r2SCAN+rVV10 run on (101)-oriented alpha-cristobalite SiO₂ with 4.9 Q3 Si-OH surface sites per nm², band of the O-H stretch of hydrogen-bonded OH bonded to Si (2 modes per cell) at the reacting site before the step Hf-O-H* + InMe3 → Hf-O-InMe2* + CH4 (earlier: HfCl4 binds at O-H and loses Cl as HCl, then H2O replaces the grafted group's Cl with OH, releasing HCl (three times)), 1.6 nm² supercell finished: mean length of the stretching bonds = 0.983 Å, Cartesian force constant between the bond's two atoms (along the bond) = 39.5 eV/Å², hydrogen-bond length from H to O = 1.77 Å
LAK ΔSCF on r2SCAN geometries run on amorphous Ga-Zn-O with Ga:Zn = 2:1, O atom (neighbours Zn at 1.83 Å (which has 3 O), Zn at 1.87 Å (4 O), Zn at 1.89 Å (4 O)), undefected host, quenched structure no. 6 (remark: not checked against measurements; a learned potential made the glass) finished: core-level O 1s binding-energy shift (relative to its element's mean in the defect-free film) = -1.07 eV
DFT (r2SCAN) run on zinc blende AlN with Mg on 12.5% of the cation sites and Zr on 12.5% of the cation sites, stress-free, one quasi-random Al36Mg6Zr6N48 cell (remark: not checked against measurements) finished: energy relative to the wurtzite phase = 116.8 meV per formula unit
rev-vdW-DF2 run on AlH3(N(CH3)3) adsorbed on Al/Rh-terminated RhAl(110) precovered with 5.9 Cl per nm², 1.01 nm² surface supercell (remark: this method missed its lab check on clean surfaces; the layer rearranges into a higher form than its reference, and a lower one may exist) finished: adsorption energy (negative if bound) = -2.84 eV
harmonic transition-state theory on optB88-vdW//rev-vdW-DF2 run on reaction (MeCp)* → cyclo[C(CH3)CHCCHCH]* + H* on Al-terminated D023-ZrAl3(110) (remark: the same calculation in rev-vdW-DF2 missed its lab check on barriers) finished: log10 of the forward rate constant in s⁻¹ (200 °C) = 0.2, log10 of the forward rate constant in s⁻¹ (300 °C) = 2.4, log10 of the forward rate constant in s⁻¹ (400 °C) = 4.0, log10 of the backward rate constant in s⁻¹ (300 °C, per site at unit coverages) = 3.9
binary-encounter-Bethe (BEB) theory on G0W0 levels//ωB97X-D3(BJ) run on gaseous BCl2(SMe), name: dichloro(methanethiolato)borane (remark: not checked against measurements) finished: electron-impact ionization rate coefficient (Maxwellian electrons, kT = 2 eV) = 3.2e-16 m³/s, electron-impact ionization rate coefficient (Maxwellian electrons, kT = 3 eV) = 2.9e-15 m³/s, electron-impact ionization rate coefficient (Maxwellian electrons, kT = 5 eV) = 2e-14 m³/s, electron-impact ionization rate coefficient (Maxwellian electrons, kT = 10 eV) = 1.1e-13 m³/s
ωB97M-V//ωB97X-D3(BJ) run on exchange reaction TaH₃Br₂(g) + SiH₄(g) → TaH₄Br(g) + SiH₃Br(g) finished: Eckart tunneling factor at the highest transition state (100 °C) = 1, Eckart tunneling factor at the highest transition state (200 °C) = 1, Eckart tunneling factor at the highest transition state (300 °C) = 1, Eckart tunneling factor at the highest transition state (400 °C) = 1
harmonic transition-state theory on RPBE//rev-vdW-DF2 run on elementary step BH₂OC(CH₃)(CHC(CH₃)(O))(ads) → acac(ads) + BH₂(ads) on the Rh(211) surface, acac: acetylacetonate (remark: a lower, chelated state may have been missed) finished: log10 of the forward rate constant in s⁻¹ (200 °C) = 6.4, log10 of the forward rate constant in s⁻¹ (300 °C) = 7.6, log10 of the forward rate constant in s⁻¹ (400 °C) = 8.5